Simulation summary

Formula & Space group & Functional & Result \\
\hline
Ti$_2$CrAg & P4/mmm & r2SCAN & electrons per atom (filled shells, Ti 3d) 2.9; band centre from the Fermi level (filled shells, Ti 3d) -1.61 eV; electrons per atom (filled shells, Cr 3d) 5.1; band centre from the Fermi level (filled shells, Cr 3d) -1.96 eV; electrons per atom (filled shells, Ag 4d) 9.8; band centre from the Fermi level (filled shells, Ag 4d) -5.44 eV \\
CrNi$_2$Zn & P4/mmm & r2SCAN & electrons per atom (filled shells, Cr 3d) 5.1; band centre from the Fermi level (filled shells, Cr 3d) -2.20 eV; electrons per atom (filled shells, Ni 3d) 8.9; band centre from the Fermi level (filled shells, Ni 3d) -1.98 eV; electrons per atom (filled shells, Zn 3d) 10; band centre from the Fermi level (filled shells, Zn 3d) -7.52 eV \\
ZrPd$_9$Ga$_2$ & P4/mmm & r2SCAN & electrons per atom (filled shells, Zr 4d) 2.8; band centre from the Fermi level (filled shells, Zr 4d) -3.04 eV; electrons per atom (filled shells, Pd 4d) 9.3; band centre from the Fermi level (filled shells, Pd 4d) -2.78 eV; electrons per atom (filled shells, Ga 4s) 1.3; band centre from the Fermi level (filled shells, Ga 4s) -6.16 eV \\
TlInCl2 & Amm2 & r2SCAN+rVV10 & electrons per atom (filled shells, Cl 3p) 5.4; band centre from the valence band top (filled shells, Cl 3p) -3.31 eV \\
Cu12ZnGe3 & P4/mmm & r2SCAN & electrons per atom (filled shells, Cu 3d) 9.8; band centre from the Fermi level (filled shells, Cu 3d) -3.36 eV; electrons per atom (filled shells, Zn 3d) 10; band centre from the Fermi level (filled shells, Zn 3d) -7.72 eV; electrons per atom (filled shells, Ge 4s) 1.6; band centre from the Fermi level (filled shells, Ge 4s) -9.09 eV \\
LiSrFeF$_6$ & P2$_1$/c & r2SCAN+U & electrons per atom (filled shells, Fe 3d) 5.5; band centre from the valence band top (filled shells, Fe 3d) -4.92 eV; electrons per atom (filled shells, F 2p) 5.7; band centre from the valence band top (filled shells, F 2p) -2.01 eV \\
RhAu$_3$Zn$_6$ & P2$_1$/m & r2SCAN & electrons per atom (filled shells, Rh 4d) 8.9; band centre from the Fermi level (filled shells, Rh 4d) -2.41 eV; electrons per atom (filled shells, Au 5d) 9.8; band centre from the Fermi level (filled shells, Au 5d) -5.22 eV; electrons per atom (filled shells, Zn 3d) 10; band centre from the Fermi level (filled shells, Zn 3d) -7.78 eV \\
La2Rh2CuGe3 & Amm2 & r2SCAN & electrons per atom (filled shells, Cu 3d) 9.7; band centre from the Fermi level (filled shells, Cu 3d) -3.40 eV; electrons per atom (filled shells, Ge 4s) 1.3; band centre from the Fermi level (filled shells, Ge 4s) -9.03 eV; electrons per atom (filled shells, Ge 4p) 2.9; band centre from the Fermi level (filled shells, Ge 4p) -3.07 eV \\